First-principles data

Calculations on tetragonal Rh4Zn3Ge (I4/mmm, #139) with DFT-r2SCAN yield a wavelength (dip in reflectance) of 620 nm and a reflectance (dip in reflectance) of 48 %.
With DFT-r2SCAN, we obtain for tetragonal LaRh2Al2 (I4/mmm, #139) a wavelength (dip in reflectance) of 410 nm and a reflectance (dip in reflectance) of 47 %.